formula; space group; case; functional; remark; max. atomic spin moment ms [Bohr magnetons]
Cs₂MoOCl₅; I4mm, No. 107; (100) facet, thickness t = 7.2 Å; r2SCAN meta-GGA; -; 0.480
Ag2MnI4; P-42m; Cu substituting for Mn, 1 in 4; optPBE-vdW; -; 4.210
FeSeO4; Pmn21; -; DFT (PBEsol); not the ground state; 3.469
VH₄O₂I₂; C2/m, No. 12; -; DD-r2SCANH; -; 2.691
Hf₂ZrCo₃; P4/mmm, No. 123; (110) facet, thickness t = 8.8 Å; DFT (PBEsol); doubtful; 0.295
LaHCl2; P63/mmc; neutral La vacancy, 32-atom cell; r2SCAN+D3(BJ); doubtful; 0.487
MnZn₂O₃; Cc, No. 9; -; DFT (PBEsol); doubtful: it relaxed to a cell whose proportions differ from the given one's by over 8%; 3.863
Ca₂MnPt₄Ga₃; P4̄m2, No. 115; neutral nitrogen interstitial, 30 atoms/cell; DFT (PBEsol); doubtful: the result may have an error that comes from the set-up or the analysis; 3.596